DFT results

We ran r2SCAN+rVV10 on RbMnH3 (space group No. 166) and found that its ΔHf is -0.17 eV per atom.

When RhSn4 (space group No. 166) is calculated with r2SCAN, the ΔHf is -0.19 eV per atom.